Calculated properties

Compound, Space group, System, Theory, Remark, Formation energy [eV]
LaNiO₃, No. 74, "neutral point defect v_O (5-fold site), 40-atom supercell, referenced to the pure elements", GGA-PBEsol, doubtful, 2.35
Ge₂BiSb₃Te₈, No. 8, "neutral point defect Sbᵢ, 42-atom supercell, referenced to the pure elements", r2SCAN-L, doubtful: it includes the strain energy of another functional's geometry, 2.58